DFT results

Crystal  Space group  Case  Functional  Remark  Result
CoPtPd$_5$  R3m, no. 160  -  DFT-r2SCAN  -  density of states within about 0.2 eV of the Fermi energy 1.218 states/eV per atom; electron spin polarization in an energy window around E$_F$ -41.81 %; largest local spin magnetic moment μ$_{spin}$ 2.254 Bohr magnetons
delta-TiH2  Fm-3m  -  DFT-r2SCAN  -  density of states within about 0.2 eV of the Fermi energy 0.556 states/eV per atom; average band velocity magnitude at E$_F$ 1.972 10⁵ m/s
Ti2BiSb3  Fmm2  +0.5% biaxial strain in the (001) plane  vdW-DF  -  density of states within about 0.2 eV of the Fermi energy 0.429 states/eV per atom; E(ε) − E(0) 0.530 meV per atom; half-trace of the in-plane stress tensor (compression negative) 0.668 GPa
Pt$_5$NiZn$_4$  P4/mmm, no. 123  -  AM05  -  density of states within about 0.2 eV of the Fermi energy 0.588 states/eV per atom; largest local spin magnetic moment μ$_{spin}$ 0.604 Bohr magnetons
MoCu$_3$Se$_4$  P-43m, no. 215  -  DFT (LDA)  -  density of states within about 0.2 eV of the Fermi energy 0.858 states/eV per atom; polycrystalline shear modulus in the Voigt-Reuss-Hill approximation 18.76 GPa; E$_{VRH}$ 48.76 GPa; C$_{11}$ 64.92 GPa; C$_{12}$ 28.30 GPa; C$_{44}$ 19.07 GPa
Ti$_4$CN$_3$  Cmmm, no. 65  -1.6% uniaxial strain along [010]  DFT-PBEsol  -  density of states within about 0.2 eV of the Fermi energy 0.357 states/eV per atom; E(ε) − E(0) 4.536 meV per atom; applied uniaxial stress (σ > 0 for tension) -9.511 GPa
Sr$_2$CuO$_2$Cl$_2$  I4/mmm, no. 139  -  revTPSS  -  density of states within about 0.2 eV of the Fermi energy 0.121 states/eV per atom
PtNi$_6$Au  P4/mmm, no. 123  -0.75% biaxial strain in the (001) plane  DFT-r2SCAN  -  density of states within about 0.2 eV of the Fermi energy 1.285 states/eV per atom; electron spin polarization in an energy window around E$_F$ -75.88 %; largest local spin magnetic moment μ$_{spin}$ 0.794 Bohr magnetons
Zr$_3$V  Cmcm, no. 63  -  DFT-PBEsol  -  density of states within about 0.2 eV of the Fermi energy 1.249 states/eV per atom
Ca2TiRh3  R-3m  -  LAK  -  density of states within about 0.2 eV of the Fermi energy 0.701 states/eV per atom
Sc5Ni  C2/m  -  DFT (LDA)  -  density of states within about 0.2 eV of the Fermi energy 1.443 states/eV per atom
TiCo  Pm-3m  -1.2% uniaxial strain along [111]  DFT-r2SCAN  -  density of states within about 0.2 eV of the Fermi energy 0.586 states/eV per atom; average band velocity magnitude at E$_F$ 4.316 10⁵ m/s; electron spin polarization in an energy window around E$_F$ 68.33 %; largest local spin magnetic moment μ$_{spin}$ 1.391 Bohr magnetons
CoRh$_2$Se$_4$  C2/m, no. 12  +1.8% shear strain between [001] and [010]  DFT-PBEsol  -  density of states within about 0.2 eV of the Fermi energy 0.692 states/eV per atom; electron spin polarization in an energy window around E$_F$ -16.43 %; largest local spin magnetic moment μ$_{spin}$ 0.555 Bohr magnetons; E(ε) − E(0) 0.784 meV per atom; τ$_{shear}$ 0.805 GPa
NbTe  P63/mmc  +2% biaxial strain in the (11-20) plane, other dimensions held  DFT-PBEsol  -  density of states within about 0.2 eV of the Fermi energy 0.547 states/eV per atom; average band velocity magnitude at E$_F$ 3.602 10⁵ m/s; E(ε) − E(0) 14.40 meV per atom; half-trace of the in-plane stress tensor (compression negative) 5.069 GPa
PbZn$_4$S$_3$Se$_2$  I4mm, no. 107  -  WC  -  density of states within about 0.2 eV of the Fermi energy 0.096 states/eV per atom
TiAu$_4$  I4/m, no. 87  +1.5% uniaxial strain along [100], other dimensions held  DFT-r2SCAN  -  density of states within about 0.2 eV of the Fermi energy 0.648 states/eV per atom
Sc$_3$O  P6$_3$22, no. 182  +1.5% biaxial strain in the (0001) plane  v2-sregTM  -  density of states within about 0.2 eV of the Fermi energy 1.372 states/eV per atom
Rh$_4$AuCd$_3$  P4/mmm, no. 123  -  DFT-PBEsol  -  density of states within about 0.2 eV of the Fermi energy 1.284 states/eV per atom
TlCuF$_3$  Pm-3m, no. 221  -  TM  -  density of states within about 0.2 eV of the Fermi energy 0.208 states/eV per atom; electron spin polarization in an energy window around E$_F$ -98.35 %; largest local spin magnetic moment μ$_{spin}$ 0.752 Bohr magnetons
Pt$_3$HgIn$_2$  P4/mmm, no. 123  -  DFT (LDA)  -  density of states within about 0.2 eV of the Fermi energy 0.465 states/eV per atom
Sr$_2$AgPd$_3$Al$_4$  P-4m2, no. 115  -  DFT-HSE06  -  density of states within about 0.2 eV of the Fermi energy 0.396 states/eV per atom
Y$_2$Hf$_2$Ni$_3$  R-3m, no. 166  -  DFT-PBEsol  -  density of states within about 0.2 eV of the Fermi energy 0.819 states/eV per atom
In4SbSe3  I4/mmm  +0.5% biaxial strain in the (001) plane  DFT (LDA)  -  density of states within about 0.2 eV of the Fermi energy 0.368 states/eV per atom
hexagonal TeSb2  P-3m1  at 1 GPa  optB88-vdW  -  density of states within about 0.2 eV of the Fermi energy 0.068 states/eV per atom
Ti$_3$Te  Pm-3n, no. 223  -1% uniaxial strain along [001]  DFT-r2SCAN  -  density of states within about 0.2 eV of the Fermi energy 1.423 states/eV per atom; E(ε) − E(0) 0.989 meV per atom; applied uniaxial stress (σ > 0 for tension) -1.805 GPa
SnTe  P6$_3$/mmc, no. 194  on the lattice of PbTe  DFT-HSE06  -  density of states within about 0.2 eV of the Fermi energy 0.077 states/eV per atom
PdAu2Zn5  I4/mmm  -  LAK  -  density of states within about 0.2 eV of the Fermi energy 0.205 states/eV per atom
Mg$_4$La$_2$PtLi  Amm2, no. 38  -  AM05  -  density of states within about 0.2 eV of the Fermi energy 0.617 states/eV per atom
TlPtBiO6  P312  -  vdW-DF2  -  density of states within about 0.2 eV of the Fermi energy 0.192 states/eV per atom
Lu$_2$CuN$_3$  Immm, no. 71  -  BEEF-vdW  -  density of states within about 0.2 eV of the Fermi energy 0.438 states/eV per atom
UIr2Ge2  I4/mmm  +3% biaxial strain in the (001) plane, other dimensions held  optB86b-vdW  not the ground state  density of states within about 0.2 eV of the Fermi energy 1.647 states/eV per atom; electron spin polarization in an energy window around E$_F$ 69.32 %; largest local spin magnetic moment μ$_{spin}$ 2.185 Bohr magnetons
Nb$_2$Fe$_3$Pt$_3$  Pmmm, no. 47  -  DFT-PBEsol  -  density of states within about 0.2 eV of the Fermi energy 0.646 states/eV per atom; electron spin polarization in an energy window around E$_F$ -56.34 %; largest local spin magnetic moment μ$_{spin}$ 2.249 Bohr magnetons